Computed values

Compound  Symmetry  Method  V$_{zz}$ at the Ti nucleus [×10²¹ V/m²]  Asymmetry parameter of the electric field gradient at Ti  Ti quadrupolar coupling constant C$_Q$ (absolute value) [MHz]  Maximum titanium nuclear quadrupole resonance (NQR) frequency [MHz]  V$_{zz}$ at the Nb nucleus [×10²¹ V/m²]  Asymmetry parameter of the electric field gradient at Nb
Ti$_4$Nb$_4$Rh  No. 139  DFT (r2SCAN)  0.62  0.33  3.71  0.786  -2.21  0.23